First-principles data

| formula | case | functional | remark | core-level O 1s binding-energy shift (relative to its element's mean in the defect-free film) [eV] |
|---|---|---|---|---|
| underdense amorphous InGaZnO₄ of density 5.53 g/cm³ | O atom (neighbours Zn at 1.92 Å (which has 4 O), Zn at 1.96 Å (4 O), Zn at 2.01 Å (4 O), Ga at 2.08 Å (5 O)), non-defective cell, melt-quench realization 6 | LAK ΔSCF on r2SCAN geometries | not checked against measurements; a learned potential made the glass | -0.06 |